Calculated properties

CdAt2 [P-3m1, trigonal], two-dimensional (2D) nanosheet, 2-layer slab | HLE16 | ionization potential: 7.4 eV